Simulation summary

Ta2V (space group Cmcm, orthorhombic) by r²SCAN → mean Bader basin volume V_Bader of Ta 18.7 Å³, mean Bader basin volume V_Bader of V 12.8 Å³
Na2O4Pu (space group Pbam, orthorhombic) by r²SCAN → site-resolved magnetic moment (Pu) 1.87 μ_B
NaZnMoF6 (space group P-31c) by r2SCAN+U → formation energy per atom -2.8 eV per atom
InNi2Y (space group P63/mmc, hexagonal) by r²SCAN → G-modulus 38.1 GPa, Young's modulus E 101 GPa, Poisson's ratio ν 0.32, theoretical density 7.57 g cm⁻³, K 91.9 GPa, AU 0.21
LaMg2Ni3 (space group P6/mmm, hexagonal) by r²SCAN → volume per atom 18 Å³ per atom
HMoO9S2 (space group P21/c, monoclinic) by r2SCAN+U+rVV10 → volume per atom 12 Å³ per atom
BiHS2 (space group Pnma, orthorhombic) by r2SCAN+rVV10 → mean Bader basin volume V_Bader of Bi 22.7 Å³, mean Bader basin volume V_Bader of H 6.3 Å³, mean Bader basin volume V_Bader of S 27.5 Å³
Cr2O13Ti5 (space group P-1, triclinic) by r2SCAN+U → mean Bader basin volume V_Bader of Cr 7.7 Å³, mean Bader basin volume V_Bader of Ti 6.8 Å³, mean Bader basin volume V_Bader of O 12.1 Å³